Simulation summary

A neutral He interstitial in Cu2InO4 [I41/a] (28-atom cell, from the pure elements) was studied in GGA-PBEsol (remark: doubtful), where its E_form equals 2.7 eV.

Within r2SCAN+rVV10, Co2TiSe3 [P2_1/m, no. 11] is found to have a calculated electronic band gap of 0.0 eV.